Simulation summary

1. C (Fd-3m), vanadium (V, which isn't a vacancy) on C's site, charge -1, spin 1, about Td symmetry, nucleus: C with 4 C at 1.54 to 1.56 Å, 2.95 Å from the atom with the most spin, mean of 12 alike: HSE06 ¹³C isotropic hyperfine parameter a_iso -0.02 MHz, b(¹³C) (where A∥ = a + 2b) 0.74 MHz, integrated spin magnetization in the atom's Voronoi volume 0.002 electrons, site-projected net spin of p character (PAW sphere) -0.001 electrons
2. hydroxylated monoclinic HfO2(-111), with 2.3 terminal OH and 2.3 bridging OH per nm², reaction O-H* + FeCp2 → O-Fe(C5H5)* + CpH (first ligand exchange), 1.31 nm² cell: r²SCAN+rVV10 Fe-O bond length of the newly formed bond in the product 1.86 angstrom